| formula | system | theory | remark | average first-shell distance around fluorine [angstrom] | distance from F to its closest neighboring atom [angstrom] | longest F nearest-neighbor bond length [angstrom] | F off-center displacement [angstrom] | mean nearest-neighbour distance at the substitution site in the pristine host [angstrom] |
|---|---|---|---|---|---|---|---|---|
| In2O3:F (Ia-3, [F] = 4.8×10²⁰ cm⁻³, 1.04% of O sites) | periodic array of neutral dopants, at the undoped r2SCAN lattice, site symmetry 1 | r²SCAN | not checked against measurements | 2.325 | 2.224 | 2.428 | 0.11 | 2.188 |